Simulation summary

formula, symmetry, system, functional, remark, result
hexagonal Ni6ZrSi4, "P-6m2, hexagonal", -, LDA, "doubtful: the average over energy may be far from the value at the Fermi level itself, and can even change the other way", density of states within about 0.4 eV of the Fermi level 0.503 states/eV per atom
orthorhombic SrO4Cl2, "Ccce, orthorhombic", "two-dimensional (2D) nanosheet, 2 layers", vdW-DF3-opt2, -, electron effective mass 0.72 electron masses
orthorhombic GaAu5Sc6(010) slab, "Cmmm, orthorhombic", 7.1 Å film, r2SCAN+SOC, -, work function 3.75 eV
trigonal AlAuHf, "P31m, trigonal", "neutral hafnium-site vacancy, 27-atom cell", r²SCAN, -, mean outward shift of the defect site's first shell of neighbours -0.019 Å; largest shift of a host atom 0.087 Å
monoclinic Hf4S, "P2/c, monoclinic", -, GGA-PBEsol, -, volume 20.6 Å³ per atom
trigonal NiCo2PdGe2(11-20) slab, "P3m1, trigonal", 8.0 Å film, r²SCAN, -, density of states within about 0.2 eV of the Fermi level 0.524 states/eV per atom; spin polarisation near the Fermi level -18.22 %; largest spin moment on one atom 1.736 μB
rhombohedral Ni3Pd(10-10) slab, "R-3m, rhombohedral", 3.7 Å film, GGA-PBEsol, -, density of states within about 0.2 eV of the Fermi level 1.881 states/eV per atom; spin polarisation near the Fermi level -74.73 %; largest spin moment on one atom 0.883 μB
Hf3CoGe2, Pnma, "(100) surface, 10.5 Å film", HSE, -, work function 4.15 eV
monoclinic GaInZn(001) slab, "C2/m, monoclinic", 6.0 Å film, GGA-PBEsol, -, surface energy 0.78 J/m²
monoclinic Al8Cr4La, "C2/m, monoclinic", "lead-on-aluminum substitution (14-fold site), 1 in 16", PBEsol+DMFT, -, largest lasting moment of a d shell in the paramagnet 1.047 μB; largest instantaneous moment of a d shell 2.279 μB
tetragonal SnAg2BeSe4(100) slab, "I-4, tetragonal", 5.9 Å film, GGA-PBEsol, -, ionization energy 5.34 eV
HfIr8, I4/mmm, "(100) surface, 8.2 Å film", r2SCAN+SOC, -, work function 4.83 eV